Simulation summary

## Ba2PCl (space group R-3m, no. 166)
HSE06 results
magnetic moment per atom: 0.00 μB/atom

## intermetallic MnRh3(110) slab (space group Pm-3m, no. 221)
r2SCAN results
surface energy σ: 2.33 J m⁻²

## titanium copper antimonide (Ti5CuSb3) (space group P6_3/mcm, no. 193)
PBEsol+DMFT at 600 K with a fixed double counting, paramagnetic results
band gap of the paramagnetic state from DMFT: 0.0 eV
DMFT mass enhancement: 1.20
γ per formula unit (DMFT): 14.5 mJ/(mol K²)
max. local √⟨m_z²⟩ (DMFT): 1.70 Bohr magnetons
largest long-lived local moment along one axis in paramagnetic DMFT: 0.20 Bohr magnetons

## Pd2Si (palladium silicide) (space group P-62m, no. 189)
r2SCAN results
bulk modulus B: 192 GPa